First-principles data

| Crystal | Symmetry | Case | Functional | Calculated bandgap [eV] |
|---|---|---|---|---|
| ordered Sn0.25Si0.75 (0 0 1) surface | Cmcm | hydrogen-terminated film, 6.0 Å thick | HSE06@PBE | 2.07 |
| NiCu5 (1 0 0) surface | C2/m | thickness t = 8.2 Å | DFT-LDA | 0.00 |